Calculated properties

With HSE, we obtain for Ag on In's site in bixbyite In2O3 (space group Ia-3) (charge +1, spin 1/2, on the In site with 6 O at a mean 2.18 Å, about Ci symmetry, nucleus: In with 6 O at 2.11 to 2.22 Å, 3.84 Å from the atom with the most spin, mean of 2 alike) (remark: the isotropic part lacks core polarization) an isotropic part of the ¹¹⁵In hyperfine interaction of -8.12 MHz and a ¹¹⁵In dipolar hyperfine coupling T (A∥ = A_iso + 2T) of 0.66 MHz.